{"formula": "Ag4MoWO8", "sg": "F-43m", "xc": "r²SCAN", "remark": "doubtful: the cell and its end members may not have kept one structure", "energy of mixing from Ag2MoO4 and Ag2WO4 in the Fd-3m structure [meV/atom]": -0.212}